{"compound": "trigonal Pb2BO3Br", "space_group": "P321", "method": "an independent-particle absorption spectrum (r2SCAN, shifted to HSE06's gap)", "calculated blueshift of the optical absorption onset from the electronic band gap [eV]": 0.12, "birefringence value (Δn) at λ = 589 nm": 0.020, "589 nm refractive index": 2.05}